Simulation summary

r²SCAN ΔSCF predicts that C on O's site next to Lu on Hf's site in monoclinic HfO2 (P21/c) (charge +3, on the O site with 3 Hf at 2.04 to 2.14 Å, atom: C with 2 O at 1.32 to 1.33 Å and 2 Hf at 2.39 to 2.65 Å, part of the defect) (remark: such values missed their lab check) has an initial-state contribution to the C 1s core-level shift relative to interstitial C in charge state +4 of -2.87 eV.
r²SCAN ΔSCF on r²SCAN+rVV10 geometries predicts that a C atom (in a molecule with no bond to the surface; bonded to 3 H and N; one of 6 alike) of intact adsorbed ZrCp(NMe2)3 on CH3-terminated amorphous SiO2 (4.1 Si-CH3 nm⁻²) (coverage 0.69 per nm²) (remark: not checked against measurements; one small patch, and a learned potential made the glass) has an initial-state part of the C 1s shift (relative to C bonded to 3 H and N in gaseous ZrCp(NMe2)3) of -0.12 eV.